Compound & Space group & Case & Theory & Remark & ΔE vs. the FM-initialized calculation [meV per Co atom] \\
\hline
ThCr2Si2-type LaCo$_{2}$P$_{2}$ & - & spins antiparallel between neighbouring (100) planes & DFT-r2SCAN & doubtful: it includes the strain energy of another functional's geometry & 50.59 \\
lanthanum cobaltite & Imma & spin-restricted & DFT-PBE & - & 2.61 \\
fcc cobalt & - & spins antiparallel between neighbouring (001) planes & DFT (LDA) & doubtful: it includes the strain energy of another functional's geometry & 280.2 \\
ordered Ta$_{0.75}$Nb$_{0.25}$Co$_{2}$ & R3m & spin-restricted & DFT-PBE & doubtful: it includes the strain energy of another functional's geometry & 1.23 \\